DFT results

Q: What does r²SCAN give for SbBr₂F in Cm?
A: The high-frequency dielectric constant is 3.80.

Task: estimate the Boltzmann equation in PET-MAD, on a structure that the potential relaxed and DFT didn't result for actinium bromide (AcBr₃) in Cmcm (temperature: 300).
Answer: relative weight of the Wigner coherence term in κ_lat at 300 K (BTE with an ML interatomic potential) 15 %, 4-phonon scattering normalised by total scattering for heat-transporting modes at 300 K (phonon Boltzmann equation, MLFF) 13 % and MLIP-BTE mean free path Λ50 at 50% thermal conductivity accumulation at 300 K 8.4 nm

Task: estimate the r²SCAN result for HgPd₅Se in P4/mmm.
Answer: Fermi velocity (RMS average) 4.06 10⁵ m/s and ratio of the second-smallest to the smallest plasma frequency 1.0

Task: estimate the r²SCAN result for Ga₂SrGeO₆ in C2/m.
Answer: conduction-band effective mass 0.38 m_e